{"formula": "GaP", "sg": "F-43m", "case": "recoiling P atom, bonded to 4 Ga, 144-atom cell at 0 K, kicked along [0.17 -1 0.01], 48° from pointing at a bonded neighbour, on a line that passes 1.6 Å from the Ga atom 4.2 Å ahead, one trajectory after a recoil of 17.2 eV", "xc": "r2SCAN molecular dynamics", "time of maximum potential energy [fs]": 172.8, "displacement of the primary knock-on atom from its lattice site at maximum potential energy [angstrom]": 5.92, "shortest Ga-Ga interatomic distance in the supercell during the trajectory [angstrom]": 2.52, "closest approach between any gallium atom and any phosphorus atom in the cell [angstrom]": 1.85, "shortest P-P interatomic distance in the supercell during the trajectory [angstrom]": 1.81}
{"formula": "AlSb", "sg": "F-43m", "case": "knocked-on antimony atom, 4-fold coordinated by Al, 144 atoms in the cell, 0 K, knock-on direction ≈3° from [100] and 52° from an outward bond vector, Al atom 4.7 Å ahead and 2.0 Å off that line, one run with recoil energy 13.1 eV", "xc": "r2SCAN molecular dynamics", "time of maximum potential energy [fs]": 221.4, "displacement of the primary knock-on atom from its lattice site at maximum potential energy [angstrom]": 4.12, "shortest Al-Al interatomic distance in the supercell during the trajectory [angstrom]": 2.34, "closest approach between any aluminum atom and any antimony atom in the cell [angstrom]": 2.33, "shortest Sb-Sb interatomic distance in the supercell during the trajectory [angstrom]": 2.46}